Calculated properties

compound  method  remark  result  experiment
Fd-3m Lu2Ti2O7(100) on I-42m Ag2BaGeS4(001)  r2SCAN+rVV10 with HSE06 band edges  -  valence offset (film less substrate) -2.09 eV; conduction offset (film less substrate) 0.55 eV  -
film of rhombohedral InSe(0001) on monoclinic Y2SiO5(10-1)  r2SCAN+rVV10 with HSE06 band edges  -  valence offset (film less substrate) 2.03 eV; conduction offset (film less substrate) -3.41 eV  -
Fm-3m BaO(100) on F-43m TmNiSb(100)  r2SCAN+rVV10 with HSE06 band edges  4f levels left out  valence offset (film less substrate) -2.89 eV; conduction offset (film less substrate) -0.05 eV  -
film of tetragonal LaCuOSe(102) on rhombohedral Ba3Nb2O8(01-12)  r2SCAN+rVV10 with HSE06 band edges  -  valence offset (film less substrate) 3.49 eV; conduction offset (film less substrate) -0.08 eV  -
F-43m InP(110) on Fd-3m Ge(110)  r2SCAN+rVV10  -  valence offset (film less substrate) -0.81 eV  the interface of Ge with InP: valence band offset 0.64 eV (in size, (110) face, amorphous Ge overlayer, photoemission)
film of tetragonal AgInSe2(101) on hexagonal AlN(11-20)  r2SCAN+rVV10 with HSE06 band edges  -  valence offset (film less substrate) 1.19 eV; conduction offset (film less substrate) -3.57 eV  -
I-42d CuGaS2(110) on F-43m GaP(110)  HSE06 hybrid DFT  -  valence offset (film less substrate) -0.14 eV  -
film of tetragonal BaSe3(100) on orthorhombic Sr2SnS4(100)  r2SCAN+rVV10 with HSE06 band edges  -  valence offset (film less substrate) 0.76 eV; conduction offset (film less substrate) -0.96 eV  -
film of rhombohedral RbDyS2(10-14) on trigonal SiO2(10-10)  r2SCAN+rVV10 with HSE06 band edges  4f levels left out  valence offset (film less substrate) 4.53 eV; conduction offset (film less substrate) -0.20 eV  -
film of orthorhombic FeP2(001) on foordite SnNb2O6(100)  r2SCAN+rVV10 with HSE06 band edges  -  valence offset (film less substrate) 0.99 eV; conduction offset (film less substrate) 0.13 eV  -
film of cubic BaS(100) on monoclinic Ga2Se3(010)  r2SCAN+rVV10 with HSE06 band edges  -  valence offset (film less substrate) -0.95 eV; conduction offset (film less substrate) 0.06 eV  -
film of α-SrBr2(001) on cubic SiGe(110)  r2SCAN+rVV10 with HSE06 band edges  -  valence offset (film less substrate) -2.77 eV; conduction offset (film less substrate) 1.73 eV  -
film of sillenite Bi12GeO20(110) on cubic RbGeI3(110)  r2SCAN+rVV10 with HSE06 band edges  -  valence offset (film less substrate) -2.09 eV  -
film of rhombohedral CaPdF6(12-32) on hexagonal MgTe(10-10)  r2SCAN+rVV10 with HSE06 band edges  -  valence offset (film less substrate) -2.17 eV; conduction offset (film less substrate) -0.85 eV  -
film of X1-La2SiO5(10-1) on tetragonal CuBSe2(110)  r2SCAN+rVV10 with HSE06 band edges  -  valence offset (film less substrate) -2.58 eV; conduction offset (film less substrate) 1.32 eV  -
film of chalcopyrite ZnSnSb2(101) on chalcopyrite AgAlTe2(101), lattice match 2  HSE06 hybrid DFT  this method missed its lab check  valence offset (film less substrate) 0.59 eV; conduction offset (film less substrate) -1.02 eV  -